thermal ALD of Rh on Rh(211) from [RhCl(PF3)2]2, then HCOOH, doses: 10 Pa for 2 s then 100 Pa for 10 s, with 5 s purges by a mean-field microkinetic model on optB88-vdW//rev-vdW-DF2 (worse than guessing on published processes) (remark: this model missed its lab check; every site acts as a step edge in the model; unlimited, CVD-like growth from an endless supply of gas) → net Rh deposition per ALD cycle at 400 °C 30 atoms/nm²